Relaxed structures from a DFT study of Cu on Zn's site at the intrinsic stacking fault on (111) in ZnS (F-43m)

They can include metastable forms and reference structures, such as a clean host or a free molecule. Learned potentials proposed many of the starting structures, and made any amorphous part.

A guest at one site (CuS96Zn95, charge -1), relaxed in r2SCAN:
192
Lattice="11.4345 -6.6017 0 0 13.2034 0 0 0 24.9151" pbc="T T T"
S 5.717 -3.301 2.322
S 9.529 -3.301 2.323
S 0 0 2.322
S 3.812 0 2.322
S 7.623 0 2.322
S 1.906 3.301 2.322
S 5.717 3.301 2.323
S 9.529 3.301 2.322
S 0 6.602 2.322
S 3.812 6.602 2.322
S 7.623 6.602 2.322
S 1.906 9.903 2.323
Zn 7.623 -4.401 3.108
Zn 1.906 -1.1 3.109
Zn 5.717 -1.1 3.109
Zn 9.529 -1.1 3.108
Zn 0.001 2.2 3.109
Zn 3.811 2.2 3.109
Zn 7.623 2.201 3.108
Zn 1.906 5.501 3.109
Zn 5.718 5.501 3.108
Zn 9.529 5.501 3.109
Zn 0 8.802 3.108
Zn 3.811 8.802 3.108
S 7.623 -4.401 5.436
S 1.906 -1.099 5.435
S 5.717 -1.1 5.436
S 9.529 -1.1 5.436
S 0.001 2.2 5.435
S 3.81 2.2 5.435
S 7.623 2.201 5.436
S 1.906 5.501 5.436
S 5.718 5.501 5.436
S 9.529 5.502 5.436
S 0 8.802 5.436
S 3.811 8.802 5.436
Zn 9.531 -5.5 6.228
Zn 3.81 -2.199 6.228
Zn 7.622 -2.2 6.226
Zn 1.906 1.1 6.241
Zn 5.715 1.101 6.228
Zn 9.529 1.1 6.225
Zn 0 4.399 6.228
Zn 3.811 4.399 6.228
Zn 7.624 4.402 6.226
Zn 1.906 7.701 6.226
Zn 5.717 7.702 6.225
Zn 0.002 11.004 6.228
S 9.531 -5.502 8.549
S 3.811 -2.198 8.549
S 5.715 1.1 8.549
S 0.002 4.399 8.549
S 3.81 4.399 8.549
S 0.001 11.005 8.549
S 7.623 -2.201 8.551
S 1.906 1.1 8.551
S 9.529 1.1 8.551
S 7.623 4.401 8.551
S 1.906 7.702 8.551
S 5.717 7.702 8.551
Zn 5.713 -3.298 9.343
Zn 9.532 -3.303 9.345
Zn 7.618 0.003 9.342
Zn 5.714 3.299 9.345
Zn 9.533 3.303 9.342
Zn 0 6.596 9.342
Zn 3.812 6.596 9.342
Zn 7.628 6.604 9.342
Zn 1.906 9.906 9.345
Zn 0.004 0.002 9.383
Zn 3.807 0.002 9.383
Zn 1.906 3.295 9.383
S 9.534 -3.304 11.674
S 0.032 0.018 11.68
S 3.78 0.018 11.68
S 7.624 0.001 11.673
S 1.906 3.264 11.68
S 5.712 3.298 11.674
S 9.529 3.299 11.673
S -0.001 6.602 11.673
S 3.813 6.602 11.673
S 7.622 6.602 11.673
S 1.906 9.909 11.674
S 5.717 9.901 11.673
Zn 9.571 -5.526 12.433
Zn 3.811 -2.152 12.433
Zn 7.63 -2.204 12.443
Zn 5.675 1.076 12.433
Zn 9.529 1.1 12.448
Zn 0.042 4.376 12.433
Zn 3.769 4.377 12.433
Zn 7.617 4.397 12.443
Zn 1.906 7.709 12.443
Zn 5.717 7.702 12.448
Zn 0 11.051 12.433
Cu 1.906 1.1 12.479
S 3.813 -2.194 14.786
S 7.625 -2.202 14.788
S 1.906 1.1 14.77
S 5.712 1.095 14.786
S 9.529 1.1 14.792
S 0.007 4.399 14.786
S 3.805 4.399 14.786
S 7.621 4.4 14.788
S 11.433 4.408 14.786
S 1.906 7.705 14.788
S 5.717 7.702 14.792
S 9.534 7.697 14.786
Zn 9.538 -3.306 15.546
Zn 0.038 0.022 15.55
Zn 5.708 3.296 15.547
Zn 1.906 9.913 15.546
Zn 5.711 -3.295 15.553
Zn 3.774 0.022 15.55
Zn 7.615 0.002 15.553
Zn 1.906 3.258 15.55
Zn 9.535 3.307 15.553
Zn 0.002 6.593 15.553
Zn 3.809 6.593 15.553
Zn 7.632 6.604 15.553
S 5.72 -3.301 17.899
S 9.531 -3.302 17.896
S 3.815 -0.002 17.906
S 7.624 -0.002 17.899
S 1.906 3.305 17.907
S 5.715 3.299 17.896
S 9.527 3.301 17.899
S 0.001 6.604 17.899
S 3.811 6.603 17.899
S 7.622 6.6 17.899
S 11.431 6.599 17.906
S 1.906 9.906 17.896
Zn 7.626 -4.402 18.666
Zn 1.906 -1.095 18.669
Zn 5.716 -1.1 18.671
Zn 9.531 -1.103 18.666
Zn 0.005 2.198 18.669
Zn 3.807 2.198 18.669
Zn 7.62 2.2 18.666
Zn 1.906 5.5 18.671
Zn 5.716 5.499 18.666
Zn 9.53 5.502 18.671
Zn 0.001 8.805 18.666
Zn 3.811 8.805 18.666
S 7.624 -4.402 21.01
S 1.906 -1.101 21.014
S 5.72 -1.102 21.015
S 9.53 -1.101 21.01
S 0 2.201 21.014
S 3.812 2.201 21.014
S 7.622 2.2 21.01
S 1.906 5.504 21.015
S 5.716 5.501 21.01
S 9.527 5.5 21.015
S 0 8.803 21.01
S 3.812 8.803 21.01
Zn 9.529 -5.502 21.787
Zn 3.812 -2.2 21.786
Zn 7.625 -2.202 21.787
Zn 1.906 1.1 21.787
Zn 5.717 1.1 21.787
Zn 9.529 1.1 21.784
Zn 0.001 4.401 21.786
Zn 3.811 4.401 21.787
Zn 7.621 4.4 21.787
Zn 1.906 7.704 21.787
Zn 5.717 7.702 21.784
Zn 0 11.004 21.787
S 9.528 -5.502 24.125
S 3.812 -2.201 24.125
S 7.624 -2.201 24.125
S 1.906 1.1 24.125
S 5.718 1.1 24.125
S 9.529 1.1 24.123
S 0 4.401 24.125
S 3.812 4.401 24.125
S 7.622 4.401 24.125
S 1.906 7.703 24.125
S 5.717 7.702 24.123
S 0 11.003 24.125
Zn 5.718 -3.301 24.904
Zn 9.529 -3.301 24.905
Zn 0 0 24.905
Zn 3.812 0 24.905
Zn 7.623 0 24.904
Zn 1.906 3.301 24.905
Zn 5.717 3.3 24.905
Zn 9.529 3.301 24.904
Zn 0 6.602 24.904
Zn 3.812 6.602 24.904
Zn 7.623 6.601 24.904
Zn 1.906 9.903 24.905

A guest at one site (CuS96Zn95, charge -1), relaxed in r2SCAN:
192
Lattice="11.4345 -6.6017 0 0 13.2034 0 0 0 24.9151" pbc="T T T"
Zn 0 0 -0.002
S 5.716 -3.3 2.324
S 9.53 -3.302 2.324
S 0 0 2.324
S 3.811 0 2.324
S 7.623 0 2.326
S 1.905 3.299 2.324
S 5.719 3.301 2.324
S 9.53 3.302 2.324
S 0 6.6 2.324
S 3.812 6.601 2.326
S 7.625 6.601 2.324
S 1.905 9.903 2.324
Zn 7.623 -4.401 3.115
Zn 1.904 -1.099 3.123
Zn 5.716 -1.1 3.115
Zn 9.529 -1.103 3.115
Zn 0 2.198 3.123
Zn 3.813 2.201 3.115
Zn 7.625 2.202 3.115
Zn 1.906 5.499 3.115
Zn 5.72 5.502 3.115
Zn 9.531 5.502 3.123
Zn 0 8.801 3.115
Zn 3.81 8.803 3.115
S 7.623 -4.401 5.435
S 1.901 -1.097 5.441
S 5.715 -1.099 5.44
S 9.529 -1.103 5.44
S 0 2.195 5.441
S 3.812 2.201 5.435
S 7.626 2.202 5.44
S 1.906 5.498 5.44
S 5.72 5.503 5.44
S 9.534 5.504 5.441
S 0 8.802 5.435
S 3.809 8.804 5.44
Zn 3.801 -2.194 6.229
Zn 7.62 -2.205 6.226
Zn 5.716 1.105 6.226
Zn 9.534 1.099 6.226
Zn 0 4.388 6.229
Zn 3.815 4.397 6.226
Zn 7.634 4.407 6.229
Zn 1.901 7.701 6.226
Zn 5.719 7.707 6.226
Zn 9.529 -5.502 6.269
Zn 1.906 1.1 6.269
Zn 0 11.003 6.269
S 9.558 -5.518 8.56
S 3.806 -2.197 8.554
S 7.622 -2.199 8.553
S 1.879 1.084 8.56
S 5.72 1.101 8.553
S 9.529 1.099 8.553
S 0 4.395 8.554
S 3.813 4.403 8.553
S 7.629 4.405 8.555
S 1.907 7.701 8.553
S 5.716 7.702 8.553
S 0.001 11.036 8.56
Zn 5.711 -3.297 9.322
Zn 9.529 -3.348 9.312
Cu 0.001 0 9.331
Zn 3.772 0.024 9.312
Zn 7.624 0 9.326
Zn 1.907 3.254 9.312
Zn 5.724 3.305 9.322
Zn 9.57 3.324 9.312
Zn 0 6.594 9.322
Zn 3.812 6.602 9.326
Zn 7.664 6.626 9.312
Zn 1.865 9.926 9.312
S 0 0 11.638
S 5.716 -3.3 11.668
S 9.528 -3.307 11.665
S 3.807 0.005 11.665
S 7.623 0 11.67
S 1.908 3.295 11.665
S 5.719 3.302 11.668
S 9.535 3.303 11.665
S 0 6.6 11.668
S 3.812 6.602 11.67
S 7.628 6.606 11.665
S 1.9 9.905 11.665
Zn 9.569 -5.524 12.431
Zn 3.803 -2.195 12.431
Zn 7.63 -2.206 12.437
Zn 1.867 1.078 12.431
Zn 5.709 1.097 12.437
Zn 9.531 1.109 12.437
Zn 0 4.391 12.431
Zn 3.805 4.396 12.437
Zn 7.632 4.406 12.431
Zn 1.904 7.711 12.437
Zn 5.726 7.699 12.437
Zn 0 11.049 12.43
S 9.527 -5.5 14.792
S 3.811 -2.2 14.785
S 7.623 -2.2 14.787
S 1.908 1.101 14.792
S 5.718 1.1 14.787
S 9.529 1.1 14.787
S 0 4.4 14.785
S 3.812 4.401 14.787
S 7.624 4.401 14.785
S 1.906 7.702 14.787
S 5.717 7.702 14.787
S 0 11.001 14.792
Zn 5.716 -3.3 15.556
Zn 9.53 -3.304 15.557
Zn 0 0 15.552
Zn 3.809 0.001 15.557
Zn 7.623 0 15.556
Zn 1.905 3.298 15.557
Zn 5.719 3.302 15.556
Zn 9.531 3.303 15.557
Zn 0 6.6 15.555
Zn 3.812 6.602 15.556
Zn 7.626 6.603 15.557
Zn 1.904 9.905 15.557
S 5.718 -3.301 17.899
S 9.529 -3.3 17.901
S 0 0 17.9
S 3.813 -0.001 17.901
S 7.623 0 17.9
S 1.906 3.302 17.901
S 5.717 3.3 17.899
S 9.528 3.3 17.901
S 0 6.602 17.899
S 3.812 6.601 17.9
S 7.622 6.601 17.901
S 1.907 9.902 17.901
Zn 7.624 -4.402 18.673
Zn 1.905 -1.1 18.674
Zn 5.718 -1.101 18.675
Zn 9.529 -1.1 18.675
Zn 0 2.199 18.674
Zn 3.811 2.2 18.673
Zn 7.623 2.2 18.674
Zn 1.906 5.502 18.674
Zn 5.717 5.501 18.674
Zn 9.53 5.502 18.674
Zn 0 8.803 18.673
Zn 3.812 8.802 18.674
S 7.623 -4.402 21.012
S 1.906 -1.101 21.013
S 5.718 -1.101 21.013
S 9.529 -1.1 21.013
S 0 2.2 21.013
S 3.812 2.2 21.012
S 7.623 2.2 21.013
S 1.906 5.502 21.013
S 5.717 5.501 21.013
S 9.529 5.501 21.013
S 0 8.802 21.012
S 3.812 8.802 21.013
Zn 9.529 -5.502 21.793
Zn 3.812 -2.201 21.792
Zn 7.624 -2.201 21.793
Zn 1.906 1.1 21.793
Zn 5.717 1.1 21.793
Zn 9.529 1.1 21.793
Zn 0 4.401 21.792
Zn 3.811 4.401 21.793
Zn 7.623 4.401 21.792
Zn 1.906 7.702 21.793
Zn 5.718 7.701 21.793
Zn 0 11.003 21.793
S 9.529 -5.502 24.126
S 3.811 -2.201 24.125
S 7.623 -2.201 24.126
S 1.906 1.1 24.126
S 5.718 1.1 24.126
S 9.529 1.1 24.126
S 0 4.4 24.125
S 3.812 4.401 24.126
S 7.624 4.401 24.125
S 1.906 7.702 24.126
S 5.718 7.701 24.126
S 0 11.003 24.126
Zn 5.717 -3.301 24.911
Zn 9.529 -3.302 24.912
Zn 3.811 -0.001 24.912
Zn 7.623 0 24.913
Zn 1.906 3.3 24.912
Zn 5.718 3.301 24.911
Zn 9.529 3.301 24.912
Zn 0 6.6 24.911
Zn 3.812 6.601 24.913
Zn 7.624 6.601 24.912
Zn 1.906 9.903 24.912

A guest at one site (CuS96Zn95, charge -1), relaxed in r2SCAN:
192
Lattice="11.4345 -6.6017 0 0 13.2034 0 0 0 24.9151" pbc="T T T"
S 5.718 -3.302 2.322
S 9.529 -3.301 2.322
S 0 0 2.322
S 3.812 0 2.322
S 7.623 0 2.321
S 1.906 3.301 2.322
S 5.717 3.3 2.322
S 9.529 3.3 2.322
S 0 6.602 2.322
S 3.812 6.601 2.321
S 7.623 6.601 2.322
S 1.906 9.902 2.322
Zn 7.624 -4.402 3.103
Zn 1.906 -1.101 3.102
Zn 5.718 -1.101 3.102
Zn 9.529 -1.1 3.102
Zn 0 2.2 3.102
Zn 3.811 2.2 3.103
Zn 7.623 2.2 3.102
Zn 1.906 5.502 3.102
Zn 5.717 5.501 3.102
Zn 9.529 5.501 3.102
Zn 0 8.803 3.103
Zn 3.812 8.802 3.102
S 7.624 -4.401 5.435
S 1.906 -1.1 5.434
S 5.718 -1.1 5.435
S 9.529 -1.1 5.435
S 0 2.2 5.434
S 3.812 2.2 5.435
S 7.623 2.2 5.435
S 1.906 5.501 5.435
S 5.718 5.501 5.435
S 9.529 5.501 5.434
S 0 8.802 5.435
S 3.812 8.802 5.435
Zn 9.53 -5.502 6.222
Zn 3.812 -2.201 6.22
Zn 7.623 -2.201 6.221
Zn 1.906 1.1 6.222
Zn 5.718 1.1 6.221
Zn 9.529 1.1 6.221
Zn 0 4.401 6.22
Zn 3.812 4.401 6.221
Zn 7.624 4.401 6.22
Zn 1.906 7.702 6.221
Zn 5.718 7.702 6.221
Zn 0 11.003 6.222
S 9.53 -5.502 8.547
S 3.812 -2.201 8.547
S 7.623 -2.201 8.548
S 1.905 1.1 8.547
S 5.718 1.1 8.548
S 9.529 1.1 8.548
S 0 4.401 8.547
S 3.812 4.401 8.548
S 7.624 4.401 8.547
S 1.906 7.702 8.548
S 5.718 7.702 8.548
S 0 11.004 8.547
Zn 5.717 -3.3 9.343
Zn 9.53 -3.303 9.345
Zn 3.81 0 9.345
Zn 7.623 0 9.342
Zn 1.906 3.299 9.345
Zn 5.719 3.301 9.343
Zn 9.531 3.302 9.345
Zn 0.001 6.601 9.343
Zn 3.812 6.602 9.342
Zn 7.626 6.602 9.345
Zn 1.905 9.904 9.345
Zn 0 0 9.358
S 5.718 -3.301 11.672
S 9.53 -3.303 11.669
S 0 0 11.672
S 3.81 0.001 11.669
S 7.623 0 11.671
S 1.906 3.298 11.669
S 5.718 3.301 11.672
S 9.531 3.303 11.669
S 0 6.602 11.672
S 3.812 6.602 11.671
S 7.626 6.602 11.669
S 1.904 9.904 11.669
Zn 9.534 -5.504 12.506
Zn 3.808 -2.199 12.467
Zn 7.628 -2.203 12.464
Zn 1.902 1.097 12.506
Zn 5.713 1.098 12.465
Zn 9.529 1.105 12.464
Zn 0.001 4.397 12.467
Zn 3.807 4.398 12.464
Zn 7.627 4.403 12.467
Zn 1.906 7.707 12.464
Zn 5.722 7.7 12.465
Zn 0.001 11.008 12.506
S 9.561 -5.52 14.803
S 3.807 -2.198 14.795
S 7.623 -2.199 14.794
S 1.875 1.082 14.803
S 5.719 1.099 14.795
S 9.528 1.099 14.794
S 0 4.395 14.795
S 3.812 4.402 14.794
S 7.629 4.404 14.795
S 1.907 7.701 14.794
S 5.717 7.701 14.794
S 0 11.039 14.803
Zn 9.529 -3.349 15.549
Zn 3.77 0.024 15.55
Zn 1.906 3.253 15.55
Zn 9.571 3.325 15.55
Zn 7.665 6.625 15.55
Zn 1.865 9.926 15.55
Zn 5.711 -3.297 15.56
Cu 0 0 15.595
Zn 7.624 0 15.564
Zn 5.724 3.304 15.559
Zn 0.001 6.594 15.559
Zn 3.812 6.602 15.564
S 5.72 -3.302 17.901
S 9.534 -3.303 17.899
S 0.001 0 17.882
S 3.808 -0.004 17.899
S 7.623 0 17.904
S 1.901 3.298 17.899
S 5.716 3.299 17.901
S 9.529 3.306 17.899
S 0.001 6.604 17.901
S 3.812 6.602 17.904
S 7.628 6.598 17.899
S 1.907 9.908 17.899
Zn 7.633 -4.407 18.662
Zn 1.869 -1.079 18.658
Zn 5.709 -1.098 18.664
Zn 9.531 -1.109 18.664
Zn 0.001 2.158 18.658
Zn 3.803 2.195 18.662
Zn 7.63 2.206 18.664
Zn 1.904 5.493 18.664
Zn 5.726 5.504 18.664
Zn 9.566 5.523 18.658
Zn 0.001 8.813 18.662
Zn 3.806 8.808 18.664
S 7.626 -4.403 21.01
S 1.91 -1.103 21.017
S 5.719 -1.102 21.011
S 9.53 -1.099 21.011
S 0.001 2.205 21.017
S 3.81 2.199 21.011
S 7.622 2.2 21.011
S 1.905 5.503 21.011
S 5.717 5.5 21.011
S 9.525 5.499 21.016
S 0 8.805 21.011
S 3.814 8.802 21.011
Zn 9.535 -5.505 21.78
Zn 3.811 -2.2 21.783
Zn 7.625 -2.203 21.779
Zn 1.901 1.097 21.78
Zn 5.715 1.099 21.779
Zn 9.53 1.102 21.779
Zn 0 4.399 21.783
Zn 3.81 4.399 21.779
Zn 7.625 4.402 21.783
Zn 1.906 7.704 21.779
Zn 5.72 7.701 21.779
Zn 0 11.009 21.78
S 9.529 -5.502 24.126
S 3.814 -2.202 24.127
S 7.624 -2.201 24.123
S 1.906 1.1 24.126
S 5.717 1.099 24.123
S 9.529 1.101 24.123
S 0 4.403 24.127
S 3.811 4.401 24.123
S 7.621 4.4 24.127
S 1.906 7.703 24.123
S 5.718 7.701 24.123
S 0 11.002 24.126
Zn 5.719 -3.302 24.899
Zn 9.53 -3.301 24.899
Zn 0 0 24.899
Zn 3.811 -0.001 24.899
Zn 7.623 0 24.897
Zn 1.905 3.3 24.899
Zn 5.716 3.3 24.899
Zn 9.529 3.301 24.899
Zn 0 6.603 24.899
Zn 3.812 6.601 24.897
Zn 7.624 6.601 24.899
Zn 1.906 9.903 24.899

A guest at one site (CuS96Zn95, charge -1), relaxed in r2SCAN:
192
Lattice="11.4345 -6.6017 0 0 13.2034 0 0 0 24.9151" pbc="T T T"
Zn 5.716 -3.299 0.003
Zn 9.528 -3.3 0.003
Zn 0.002 0.002 0.011
Zn 3.81 0.001 0.012
Zn 7.621 0.001 0.003
Zn 1.906 3.299 0.011
Zn 5.718 3.301 0.003
Zn 9.531 3.302 0.003
Zn 0 6.6 0.003
Zn 3.811 6.6 0.003
Zn 7.625 6.603 0.003
Zn 1.906 9.902 0.003
S 5.715 -3.299 2.328
S 9.529 -3.3 2.323
S 0.005 0.003 2.329
S 3.807 0.003 2.33
S 7.621 0.002 2.328
S 1.906 3.295 2.329
S 5.718 3.301 2.323
S 9.532 3.303 2.328
S 0 6.599 2.328
S 3.812 6.599 2.328
S 7.626 6.604 2.328
S 1.906 9.902 2.323
Zn 7.625 -4.396 3.113
Zn 5.707 -1.094 3.117
Zn 9.526 -1.104 3.114
Zn 7.622 2.206 3.113
Zn 1.906 5.489 3.117
Zn 5.721 5.498 3.113
Zn 9.54 5.508 3.117
Zn 0.005 8.802 3.114
Zn 3.807 8.802 3.114
Zn 1.906 -1.1 3.157
Zn 0 2.201 3.157
Zn 3.812 2.201 3.157
S 7.621 -4.4 5.441
S 1.906 -1.067 5.45
S 5.711 -1.096 5.443
S 9.527 -1.099 5.441
S 0.028 2.185 5.45
S 3.783 2.185 5.45
S 7.625 2.202 5.441
S 1.906 5.495 5.443
S 5.719 5.503 5.441
S 9.535 5.505 5.443
S -0.001 8.801 5.441
S 3.812 8.801 5.441
Zn 9.569 -5.477 6.195
Zn 3.771 -2.178 6.195
Zn 7.616 -2.196 6.206
Cu 1.905 1.101 6.216
Zn 5.678 1.125 6.195
Zn 9.529 1.101 6.209
Zn -0.001 4.356 6.195
Zn 3.813 4.356 6.195
Zn 7.63 4.406 6.205
Zn 1.906 7.694 6.206
Zn 5.717 7.703 6.209
Zn 0.041 11.026 6.195
S 9.533 -5.504 8.545
S 3.812 -2.195 8.545
S 7.625 -2.201 8.548
S 1.906 1.101 8.516
S 5.713 1.098 8.545
S 9.529 1.101 8.55
S 0.005 4.4 8.545
S 3.807 4.4 8.545
S 7.622 4.401 8.548
S 1.906 7.704 8.548
S 5.717 7.703 8.549
S 0 11.008 8.545
Zn 5.71 -3.294 9.315
Zn 9.537 -3.305 9.312
Zn 0.039 0.023 9.305
Zn 3.773 0.023 9.305
Zn 7.615 0.004 9.315
Zn 1.906 3.256 9.305
Zn 5.709 3.296 9.312
Zn 9.536 3.307 9.315
Zn 0.002 6.593 9.315
Zn 3.81 6.593 9.315
Zn 7.631 6.605 9.315
Zn 1.906 9.913 9.312
S 5.717 -3.3 11.666
S 9.529 -3.3 11.665
S 3.814 -0.001 11.668
S 7.623 0.001 11.666
S 1.906 3.304 11.668
S 5.717 3.301 11.665
S 9.529 3.301 11.666
S 0 6.602 11.666
S 3.812 6.602 11.666
S 7.623 6.602 11.666
S 11.432 6.601 11.668
S 1.906 9.904 11.665
Zn 9.532 -5.502 12.441
Zn 3.811 -2.197 12.441
Zn 7.624 -2.201 12.44
Zn 1.906 1.101 12.434
Zn 5.714 1.1 12.441
Zn 9.529 1.101 12.44
Zn 0.003 4.4 12.441
Zn 3.809 4.4 12.441
Zn 7.622 4.401 12.44
Zn 1.906 7.704 12.44
Zn 5.717 7.703 12.44
Zn 0.001 11.007 12.441
S 9.528 -5.5 14.788
S 3.811 -2.201 14.788
S 7.623 -2.2 14.787
S 1.906 1.101 14.786
S 5.718 1.101 14.788
S 9.529 1.101 14.787
S -0.001 4.402 14.788
S 3.812 4.402 14.788
S 7.623 4.402 14.787
S 1.906 7.702 14.787
S 5.717 7.702 14.787
S 0 11.002 14.788
Zn 5.717 -3.3 15.563
Zn 9.528 -3.3 15.563
Zn 0.001 0.001 15.561
Zn 3.81 0.001 15.561
Zn 7.623 0.001 15.563
Zn 1.906 3.3 15.561
Zn 5.718 3.302 15.563
Zn 9.529 3.301 15.563
Zn 0 6.602 15.563
Zn 3.812 6.602 15.563
Zn 7.623 6.602 15.563
Zn 1.906 9.903 15.563
S 5.718 -3.301 17.901
S 9.529 -3.3 17.901
S 0 0 17.9
S 3.812 0 17.9
S 7.623 0 17.901
S 1.906 3.301 17.9
S 5.718 3.301 17.901
S 9.529 3.301 17.901
S 0 6.602 17.901
S 3.812 6.602 17.901
S 7.623 6.602 17.901
S 1.906 9.903 17.901
Zn 7.623 -4.401 18.681
Zn 1.906 -1.099 18.68
Zn 5.717 -1.1 18.68
Zn 9.529 -1.1 18.681
Zn 0.001 2.201 18.68
Zn 3.811 2.201 18.68
Zn 7.623 2.201 18.681
Zn 1.906 5.501 18.68
Zn 5.717 5.502 18.681
Zn 9.529 5.502 18.68
Zn 0 8.803 18.681
Zn 3.812 8.803 18.681
S 7.623 -4.401 21.015
S 1.906 -1.1 21.013
S 5.717 -1.1 21.013
S 9.529 -1.1 21.015
S 0 2.201 21.013
S 3.812 2.201 21.013
S 7.623 2.201 21.014
S 1.906 5.501 21.013
S 5.717 5.502 21.014
S 9.529 5.502 21.013
S 0 8.803 21.014
S 3.812 8.803 21.015
Zn 9.53 -5.501 21.8
Zn 3.811 -2.2 21.8
Zn 7.622 -2.2 21.799
Zn 1.906 1.101 21.801
Zn 5.717 1.1 21.8
Zn 9.529 1.101 21.801
Zn 0.001 4.401 21.8
Zn 3.811 4.401 21.8
Zn 7.624 4.402 21.799
Zn 1.906 7.701 21.799
Zn 5.717 7.702 21.801
Zn 0 11.004 21.8
S 9.53 -5.501 24.127
S 3.811 -2.199 24.127
S 7.622 -2.2 24.127
S 1.906 1.101 24.127
S 5.716 1.1 24.127
S 9.529 1.1 24.129
S 0.001 4.4 24.127
S 3.811 4.4 24.127
S 7.625 4.402 24.127
S 1.906 7.7 24.127
S 5.717 7.702 24.129
S 0.001 11.004 24.127

A guest at one site (CuS96Zn95, charge -1), relaxed in r2SCAN:
192
Lattice="11.4345 -6.6017 0 0 13.2034 0 0 0 24.9151" pbc="T T T"
S 5.719 -3.301 2.321
S 9.531 -3.302 2.32
S 3.815 -0.002 2.323
S 7.624 -0.001 2.321
S 1.906 3.304 2.323
S 5.716 3.3 2.32
S 9.528 3.301 2.321
S 0.001 6.603 2.321
S 3.811 6.603 2.321
S 7.623 6.6 2.321
S 11.432 6.6 2.323
S 1.906 9.905 2.32
Zn 7.626 -4.402 3.088
Zn 1.906 -1.094 3.088
Zn 5.715 -1.099 3.091
Zn 9.531 -1.102 3.088
Zn 0.006 2.197 3.088
Zn 3.807 2.198 3.088
Zn 7.621 2.2 3.088
Zn 1.906 5.499 3.091
Zn 5.716 5.5 3.088
Zn 9.532 5.503 3.091
Zn 0.001 8.804 3.088
Zn 3.811 8.805 3.088
S 7.624 -4.402 5.432
S 1.906 -1.101 5.434
S 5.719 -1.101 5.435
S 9.53 -1.1 5.432
S 0 2.201 5.434
S 3.812 2.201 5.434
S 7.623 2.2 5.432
S 1.906 5.503 5.435
S 5.717 5.501 5.432
S 9.527 5.5 5.435
S 0 8.803 5.432
S 3.812 8.803 5.432
Zn 9.53 -5.502 6.207
Zn 3.812 -2.2 6.207
Zn 7.625 -2.201 6.208
Zn 1.906 1.1 6.207
Zn 5.717 1.1 6.207
Zn 9.529 1.1 6.206
Zn 0.001 4.401 6.207
Zn 3.811 4.401 6.207
Zn 7.622 4.4 6.208
Zn 1.906 7.704 6.208
Zn 5.718 7.702 6.206
Zn 0 11.004 6.207
S 9.529 -5.501 8.546
S 3.812 -2.201 8.546
S 7.624 -2.201 8.546
S 1.906 1.1 8.546
S 5.718 1.1 8.546
S 9.529 1.1 8.545
S 0.001 4.401 8.546
S 3.812 4.401 8.546
S 7.623 4.401 8.546
S 1.906 7.703 8.546
S 5.718 7.702 8.545
S 0 11.003 8.546
Zn 5.718 -3.301 9.33
Zn 9.53 -3.301 9.331
Zn 0.001 0 9.33
Zn 3.812 0 9.331
Zn 7.624 0 9.33
Zn 1.906 3.301 9.33
Zn 5.717 3.301 9.331
Zn 9.529 3.301 9.33
Zn 0 6.602 9.33
Zn 3.812 6.602 9.33
Zn 7.623 6.602 9.33
Zn 1.906 9.903 9.331
S 5.717 -3.301 11.667
S 9.529 -3.301 11.668
S 0.001 0 11.667
S 3.812 0 11.667
S 7.624 0 11.667
S 1.906 3.301 11.667
S 5.718 3.301 11.668
S 9.53 3.301 11.667
S 0 6.602 11.667
S 3.812 6.602 11.667
S 7.623 6.602 11.667
S 1.906 9.903 11.668
Zn 9.53 -5.502 12.46
Zn 3.812 -2.2 12.46
Zn 7.623 -2.2 12.459
Zn 1.906 1.1 12.461
Zn 5.717 1.1 12.46
Zn 9.529 1.1 12.46
Zn 0.001 4.401 12.46
Zn 3.812 4.401 12.46
Zn 7.624 4.402 12.459
Zn 1.906 7.701 12.459
Zn 5.718 7.702 12.46
Zn 0 11.003 12.46
S 9.531 -5.501 14.79
S 3.811 -2.199 14.79
S 7.622 -2.2 14.789
S 1.906 1.1 14.79
S 5.716 1.1 14.79
S 9.529 1.1 14.792
S 0.001 4.4 14.79
S 3.811 4.4 14.79
S 7.625 4.402 14.789
S 1.906 7.7 14.79
S 5.718 7.702 14.792
S 0.001 11.004 14.79
Zn 5.716 -3.299 15.582
Zn 9.529 -3.3 15.582
Zn 0.003 0.001 15.591
Zn 3.81 0.001 15.591
Zn 7.621 0.001 15.582
Zn 1.906 3.298 15.591
Zn 5.718 3.301 15.582
Zn 9.531 3.302 15.582
Zn 0.001 6.6 15.582
Zn 3.812 6.599 15.582
Zn 7.626 6.603 15.582
Zn 1.906 9.902 15.582
S 5.715 -3.299 17.906
S 9.529 -3.301 17.902
S 0.006 0.003 17.908
S 3.807 0.003 17.908
S 7.621 0.002 17.906
S 1.906 3.295 17.908
S 5.718 3.301 17.902
S 9.532 3.302 17.906
S 0 6.599 17.906
S 3.812 6.599 17.906
S 7.626 6.603 17.906
S 1.906 9.902 17.902
Zn 7.625 -4.396 18.692
Zn 1.906 -1.1 18.736
Zn 5.707 -1.094 18.696
Zn 9.526 -1.104 18.692
Zn 0 2.2 18.736
Zn 3.812 2.2 18.736
Zn 7.622 2.205 18.692
Zn 1.906 5.489 18.696
Zn 5.721 5.497 18.692
Zn 9.54 5.508 18.696
Zn 0.006 8.801 18.692
Zn 3.807 8.801 18.692
S 7.622 -4.401 21.019
S 1.906 -1.068 21.028
S 5.712 -1.097 21.021
S 9.528 -1.099 21.019
S 0.029 2.184 21.028
S 3.784 2.184 21.028
S 7.625 2.201 21.019
S 1.906 5.495 21.021
S 5.719 5.503 21.019
S 9.535 5.505 21.021
S 0 8.801 21.019
S 3.812 8.801 21.019
Zn 9.569 -5.477 21.774
Zn 3.771 -2.178 21.774
Zn 7.616 -2.197 21.784
Cu 1.906 1.1 21.794
Zn 5.678 1.124 21.774
Zn 9.529 1.1 21.787
Zn 0 4.355 21.773
Zn 3.813 4.355 21.774
Zn 7.63 4.405 21.784
Zn 1.906 7.694 21.784
Zn 5.718 7.702 21.788
Zn 0.041 11.025 21.774
S 9.534 -5.505 24.123
S 3.813 -2.195 24.123
S 7.625 -2.202 24.126
S 1.906 1.1 24.094
S 5.713 1.097 24.123
S 9.529 1.1 24.128
S 0.005 4.399 24.123
S 3.807 4.399 24.123
S 7.621 4.4 24.126
S 1.906 7.704 24.126
S 5.718 7.702 24.128
S 0 11.008 24.123
Zn 5.711 -3.295 24.889
Zn 9.538 -3.306 24.886
Zn 0.04 0.023 24.879
Zn 3.773 0.023 24.879
Zn 7.615 0.003 24.889
Zn 1.906 3.256 24.879
Zn 5.709 3.296 24.886
Zn 9.536 3.307 24.889
Zn 0.002 6.593 24.889
Zn 3.81 6.593 24.889
Zn 7.632 6.605 24.889
Zn 1.906 9.913 24.886
